* PtSnZrSe$_6$ (Cm): r2SCAN+D3(BJ) mean distance from the Zr site to its 6 nearest neighbours 2.696 Å
* TaZr$_2$Se$_4$Te$_2$ (C2/m): rVV10 mean distance from the Zr site to its 6 nearest neighbours 2.787 Å
* HfZr2GeO8 (C2/m): r2SCAN meta-GGA mean distance from the Zr site to its 6 nearest neighbours 2.094 Å
* SnZrSr$_2$O$_6$ (C2/m): r2SCAN meta-GGA mean distance from the Zr site to its 6 nearest neighbours 2.086 Å